Simulation summary

bare Ta(110), surface Ta atom (bonded to 10 Ta, and to 2 C and 2 O of the adsorbate; level with the adsorbate-free surface's top heavy atom; one of 2 alike) beside the adsorbed product of the step W(CO)5* → W(CO)4* + CO* (earlier: W(CO)6 dissociates at its bond to CO), coverage 0.81 per nm² by r2SCAN on r2SCAN+rVV10 geometries (remark: the product may have lower forms) → ground-state QTAIM charge of Ta 0.76 e, atoms-in-molecules (AIM) charge on Ta with the core vacancy present and its charge counted 0.06 e, range (max − min) of Ta 4f7/2 shifts over like atoms in the initial-state approximation 0.10 eV
amorphous HfO2 between TaN(001) electrodes with 4.8 more O per nm², Ta atom (bonded to 1 O at 2.07 Å, 5 N at 2.16 to 2.33 Å and 1 Ta at 2.84 Å; bonded to the added O; 1.7 Å into the electrode from the electrode's outer plane) at interstitial O (3.2 Å into the electrode from the electrode's outer plane) in a stack by DFT (r2SCAN) (remark: one small model of the interface; the stack has a lower, rebuilt form; includes a wider rearrangement of the stack) → ground-state QTAIM charge of Ta 1.90 e
hydroxylated wurtzite ZnO(10-10), with 3.0 terminal OH, 3.0 bridging OH and 3.0 H2O per nm², Ta atom (in C8H24N4Ta; bonded to 4 N, and to O of the surface) of the adsorbed product of the step O-H* + Ta(NMe2)5 → O-Ta(NMe2)4* + HNMe2, coverage 0.75 per nm² by r2SCAN on r2SCAN+rVV10 geometries (remark: the product may have lower forms) → ground-state QTAIM charge of Ta 2.62 e, atoms-in-molecules (AIM) charge on Ta with the core vacancy present and its charge counted 2.36 e, number of electrons gained by the adsorbate on core-hole formation from Bader analysis, which overestimates the charge transfer 0.29
Nb$_2$N [P$\bar{3}$1m], $\mathrm{Ta_{i}}$ migration by DFT (r2SCAN) → Bader charge of Ta in the lowest-energy configuration 0.97 e, Ta magnetic moment in the lowest-energy configuration 0 μ_B, relaxation volume in the lowest-energy state 19.6 Å³, d$_{min}$(Ta-N) in the lowest-energy configuration 2.13 Å
an extra Ta atom in amorphous W64B20N16, relaxed from the largest voids, mean over sites by DFT (r2SCAN) (remark: a learned potential made the glass) → Bader effective charge of Ta at its stable site, positive for electron loss 1.30 e, QTAIM atomic volume of Ta at the equilibrium position 12.4 Å³, local magnetic moment of Ta in the relaxed position 0 μ_B, nearest-neighbour distance from Ta at its equilibrium position 2.10 Å
TaN(100) (cubic, clean, distorted), surface Ta atom (bonded to 5 N, and to O of the adsorbate; 0.4 Å below the adsorbate-free surface's top heavy atom) beside intact adsorbed OH, θ = 0.65 nm⁻² by r2SCAN on r2SCAN+rVV10 geometries (remark: the thin slab distorts; the surface is metastable, as it has a lower form) → ground-state QTAIM charge of Ta 2.15 e, atoms-in-molecules (AIM) charge on Ta with the core vacancy present and its charge counted 1.67 e